Crystal  Theory  E − E_initial [eV]
Si: the Si(001) surface with 2 Br and 2 Si added, structure 12007f  Ours   (PBEsol)  -0.42